bare Co(0001) slab, recoil ejection of Co from the surface, outermost Co with 9 Co–Co bonds to the surface, kicked 25° from the outward normal at a random open azimuth, 0.63 nm² cell, 0 K
functional: r2SCAN molecular dynamics
remark: not checked against measurements
estimated outward translational energy of the desorbed Co atom after a recoil of 7.9 eV: 0.10 eV
estimated outward translational energy of the desorbed Co atom after a recoil of 8.334 eV: 0.48 eV
estimated outward translational energy of the desorbed Co atom after a recoil of 9.541 eV: 1.57 eV